Within r²SCAN, Co₁₀Ge₃Si₇ [P2₁] is found to have a net spin moment of 0.00 Bohr magnetons per atom.
BaAl2As2 [P63/mmc] was studied in r²SCAN, where its net spin moment equals 0.00 Bohr magnetons per atom.
Within r2SCAN+rVV10, Sr₃(BO₃)P [P6₃/mmc] is found to have a net spin moment of 0.00 Bohr magnetons per atom.
Mg₂AuI₅ [C2/m] was studied in r²SCAN, where its net spin moment equals 0.00 Bohr magnetons per atom.
Within r2SCAN+U, Cs2NiW3O12 [R32] is found to have a net spin moment of 0.00 Bohr magnetons per atom.
Within r2SCAN+rVV10, InSn2Bi [Pmmn] is found to have a net spin moment of 0.00 Bohr magnetons per atom.
Sr5Bi2O2 [P4/mmm] was studied in r²SCAN, where its net spin moment equals 0.00 Bohr magnetons per atom.
Within r2SCAN+U, Ba8Cu6I2O15 [Fm-3m] is found to have a net spin moment of 0.00 Bohr magnetons per atom.
GaRh₃O₆ [R3] was studied in r²SCAN, where its net spin moment equals 0.00 Bohr magnetons per atom.
Within r²SCAN, rock-salt AgCl [Fm-3m] is found to have a net spin moment of 0.00 Bohr magnetons per atom.
Zr₂NbO₂N₃ [Cmcm] was studied in HSE06, where its net spin moment equals 0.00 Bohr magnetons per atom.
Ti₃N₂ [R-3c] was studied in r²SCAN, where its net spin moment equals 0.00 Bohr magnetons per atom.